Simulation summary

r2SCAN+rVV10 with HSE06 band edges run on Pnma LaLuO3(100)/R-3m NaLuS2(10-14) interface finished: valence band offset Ev(LaLuO3) − Ev(NaLuS2) = -1.48 eV, conduction band offset Ec(LaLuO3) − Ec(NaLuS2) = 1.83 eV
r2SCAN run on Zr on CdS(10-10) finished: areal energy density of the interface = -1.79 J m⁻²
r2SCAN run on Tl on BeTe(110) finished: areal energy density of the interface = 0.189 J m⁻²
r2SCAN+rVV10 run on P-3m1 TiS2(0001) on top of P63/mmc MoTe2(0001) finished: separation work = 0.384 J m⁻², shortest interatomic distance across the interface = 3.67 Å, interfacial dipole = 1.03 eV